First-principles data

Task: estimate the GGA-PBEsol result for calcium thallium indium chloride (CaTlInCl₄) [Cm].
Answer: cell volume per atom 29 Å³/atom

Task: estimate the r²SCAN result for nickel palladium zinc arsenide (NiPdZn₂As₂) [P4̄m2] (-1.5% uniaxial strain along [100]).
Answer: cell volume per atom 16 Å³/atom

Task: estimate the MACE-MPA-0 (machine-learned potential) result for hafnium zinc nitride (Hf₂ZnN) [P6₃/mmc].
Answer: cell volume per atom 16 Å³/atom

Task: estimate the PET-OMat-S (machine-learned potential) result for AsB₄PSb₂ [Pmm2] (at 12 GPa).
Answer: mean phonon thermal conductivity κ_ph at a temperature of 300 K 180.4 W/m·K and orientation-averaged phonon thermal conductivity at 300 K for isotopically pure material 210.1 W/m·K

Task: estimate the HSE06 result for barium titanium fluoride (BaTiF₆) [R3̄m].
Answer: calculated minimum direct band gap 6.841 eV

Task: estimate the LDA result for Y3Au2Ga [P4/mmm] (+1.5% uniaxial strain along [100]).
Answer: cell volume per atom 22 Å³/atom

Task: estimate the LDA result for LiCaCoH6 [F-43m] (+2% biaxial strain in the (110) plane, other dimensions held).
Answer: strain energy 2.177 meV per atom and half-trace of the in-plane stress tensor (compression negative) 2.378 GPa

Task: estimate the vdW-DF2 result for lead aluminum tantalum oxide (Pb₂AlTaO₆) [Fm3̄m].
Answer: calculated band gap E_g 2.9 eV

Q: What does r²SCAN give for CaMgZn [I4mm] (on the lattice of CaMgCu)?
A: The mean NN distance is 2.885 angstrom and the mean bond length between the Zn site and its 12 nearest neighbours is 3.095 angstrom.

Q: What does GGA-PBEsol give for bismuth tungsten oxide (Bi₆WO₁₂) [R3̄]?
A: The formation enthalpy is -1.5 eV/atom.

Q: What does LDA give for the Cr-Ni-Pt compound Cr₂Ni₃Pt₃ [Fmmm]?
A: The density of states within about 0.4 eV of the Fermi energy is 1.268 states/eV per atom, the spin polarization ratio near the Fermi energy is 59.61 % and the largest local magnetic moment (spin contribution) is 2.264 Bohr magnetons.

Q: What does WC give for calcium lead tin telluride (CaPb₂SnTe₄) [P2/m]?
A: The calculated band gap E_g is 0.4 eV.

Q: What does GGA-PBEsol give for the Nb-Pt compound NbPt₃ [P4/mmm] (on the lattice of MoPt3)?
A: The in-plane ρλ product is 5.128 10⁻¹⁶ Ω m² and the c-axis resistivity scaling figure of merit (ρ_0λ) is 11.42 10⁻¹⁶ Ω m².

Task: estimate the r²SCAN result for Pt [Fm-3m] (+0.5% biaxial strain in the (110) plane).
Answer: resistivity ρ at 300 K 10 μΩ-cm
As measured, unstrained Pt (Fm-3m) has a resistivity of 10.6 μΩ cm (bulk).

Q: What does GGA-PBEsol give for C₂GeSi₂Sn [P3m1] (+5.4% shear strain between [1-100] and [11-20]) (remark: doubtful: the k-mesh, or the interpolation on it, may be too coarse)?
A: The resistivity ρ at 300 K is 33 μΩ-cm.

Task: estimate the r2SCAN+D3(BJ)-ATM result for Hf2ZrTe5Se [Cm].
Answer: density of states within about 0.4 eV of the Fermi energy 0.203 states/eV per atom

Task: estimate the HSE12s result for the Mg-Sn compound MgSn₈ [I4/mmm].
Answer: calculated band gap E_g 0.0 eV

Q: What does r²SCAN give for hafnium zirconium selenide (Hf₃ZrSe₈) [P3̄m1] (remark: doubtful: it includes the strain energy of another functional's geometry)?
A: The formation enthalpy is -1.6 eV/atom.

Q: What does r²SCAN give for the Ta-Ni-Ga compound TaNiGa [F4̄3m] (+1% biaxial strain in the (001) plane) (remark: without LO-TO splitting)?
A: The highest-frequency Γ mode without LO–TO splitting is 269 1/cm.

Task: estimate the HSE06 result for Zn6S3Se2Te [P31m].
Answer: calculated band gap E_g 2.2 eV

Q: What does HSEsol give for inverse Heusler Co₂GaNi (remark: doubtful: the cell is unstable against strain in DFT)?
A: The speed of sound (longitudinal, polycrystalline) is 5.939 km s⁻¹, the polycrystalline shear wave velocity is 3.012 km s⁻¹ and the Debye temperature derived from elastic moduli is 447.0 K.

Q: What does HSEsol give for the Ti-Nb-Mo compound TiNbMo [Imma]?
A: The density of states within about 0.2 eV of the Fermi energy is 0.925 states/eV per atom.

Task: estimate the LAK result for strontium copper gold oxide (Sr₂CuAuO₄) [P4/mmm] (remark: doubtful: it includes the strain energy of another functional's geometry).
Answer: formation enthalpy -1.9 eV/atom

Task: estimate the HSE06+D3 result for H₂Mg₂O₃ [P3̄m1] (-3% uniaxial strain along [11-20]).
Answer: calculated band gap E_g 5.8 eV

Q: What does rev-vdW-DF2 give for GaGeNb₂Sb₂ [P4̄m2] (remark: doubtful: the pseudopotential, basis or grid may have caused an error)?
A: The lowest Γ-point phonon frequency excluding acoustic modes (imaginary reported as negative) is 80.75 1/cm.

Task: estimate the HSE06 result for NiPtGeO6 [Cm] (remark: doubtful: it includes the strain energy of another functional's geometry).
Answer: ΔE_mix vs. C2/m Ni₂GeO₆ and C2/m Pt₂GeO₆ 15.37 meV per atom

Q: What does PET-OMat-S (machine-learned potential) give for the W-Ru-Cu compound WRu₂Cu [Fm3̄m]?
A: The cell volume per atom is 14 Å³/atom.

Task: estimate the SG4 result for ClLa₃O₄ [P4/mmm].
Answer: lowest Γ-point phonon frequency excluding acoustic modes (imaginary reported as negative) -38.45 1/cm, orientationally averaged electronic relative permittivity ε_r,∞ 4.302, long-wavelength refractive index n_∞ averaged over polarisation directions 2.074 and birefringence Δn (n_e − n_o) -0.179

Task: estimate the HSE06 result for FePt2Ni [P4/mmm] (-0.75% uniaxial strain along [001]).
Answer: net spin moment 1.4 μB per atom

Task: estimate the r2SCAN+SOC result for potassium magnesium copper selenide (KMgCuSe₂) [P2/c].
Answer: harmonic mean of the directional hole effective masses 1.295 m0

Task: estimate the r2SCAN+D3(BJ)-ATM result for C₆CaMgN₆O₆Sr [R3].
Answer: orientationally averaged electronic relative permittivity ε_r,∞ 3.294, long-wavelength refractive index n_∞ averaged over polarisation directions 1.815 and birefringence Δn (n_e − n_o) -0.309

Q: What does rVV10 give for BaSSrTe [R3m]?
A: The calculated band gap E_g is 1.5 eV.